r²SCAN ΔSCF predicts that the Al_Ga–V_O center in indium gallium zinc oxide in P2/m (Ga and Zn ordered in rows, charge 0, on the O site with 2 Ga at 1.88 to 2.15 Å and 2 Zn at 1.97 Å, atom: Ga with 4 O at 1.95 to 2.23 Å, 1.6 Å from the defect) (remark: such values missed their lab check, which had only other elements) has a core-level Ga 2p binding-energy shift (relative to the perfect crystal) of -0.38 eV, an initial-state part of the Ga 2p shift (relative to the perfect crystal) of 0.18 eV and a final-state (screening) part of the Ga 2p shift (relative to the perfect crystal) of -0.56 eV.
PBE0-D3(BJ)//ωB97X-D3(BJ) predicts that the reactant complex of the gas-phase ligand exchange Cu(acac)2 + AlH3 → CuH(acac) + AlH2(acac) (doublet; acac: acetylacetonate) (remark: not checked against measurements) has an enthalpy at 298 K relative to the separated reactants of -108.9 kJ/mol.
scalar-relativistic CCSD(T) gives a free pair of neutral chromium and yttrium atoms (lowest electronic state found, relative to the separate atoms) (remark: not checked against measurements) an interaction energy (0.8 Å apart) of 305.8 eV, an interaction energy (0.9 Å apart) of 181.0 eV, an interaction energy (1 Å apart) of 111.2 eV, an interaction energy (1.1 Å apart) of 68.40 eV, an interaction energy (1.2 Å apart) of 42.29 eV and an interaction energy (1.3 Å apart) of 26.02 eV.
r²SCAN+rVV10 predicts that a 6-atom Au cluster on monolayer WSe2 (lowest heaped or upright form) has a shortest Au-Au distance within the cluster of 2.60 Å, a shortest distance to a surface Se atom of 2.53 Å, a net Bader charge on the cluster of -0.24 e, a net Hirshfeld spin moment on the cluster of 0.0 μB and an adhesion energy against the free cluster frozen in this shape (positive if bound) of 2.04 eV.